Simulation summary

Crystal & Case & Theory & Remark & Grafting energy per molecule from the vapour onto the ungrafted surface (favourable when negative) [eV] \\
\hline
hydroxylated rutile SnO2(110), with 4.7 terminal OH and 4.7 bridging OH per nm² & ordered monolayer of the aminosilane C22H49NSi (O-H* + R-SiMe2(NMe2) → O-SiMe2R* + HNMe2, R = octadecyl), grafting density 3.11 molecules/nm², 2 per simulation cell & r2SCAN+rVV10 on rev-vdW-DF2 geometries & not checked against measurements; sensitive to the slab's thickness & -1.73 \\